DFT results

monoclinic Na3Nd(BO3)2 (P21/c, #14); r²SCAN; ΔEf: -2.66 eV/atom
tetragonal Mn2Ir5GeB2 (P4/mbm, #127); r²SCAN; ΔEf: -0.43 eV/atom
Mg30ZnVO32 (P4/mmm); r²SCAN+U; ΔEf: -2.97 eV/atom
monoclinic Cs3Rb2UO6 (C2/m, #12); r²SCAN; ΔEf: -2.15 eV/atom